| Formula | Symmetry | System | Functional | Result |
|---|---|---|---|---|
| AgCuCdSiSe4 | I-4 | +2.4% uniaxial strain along [110] | HSE06 hybrid DFT | volume 24.4 Å3/atom |
| potassium chloroplatinite | P4/mmm | - | DFT (PBEsol) | lowest optical-branch frequency at the BZ center (negative for an imaginary mode) 78.60 1/cm; mean κ_lat (T = 300 K) 0.590 W/(m K); in-plane (⊥ c) lattice thermal conductivity at 300 K 0.629 W/(m K); c-axis κ_lat at 300 K 0.512 W/(m K); κl,avg (300 K, no isotope scattering) 0.594 W/(m K) |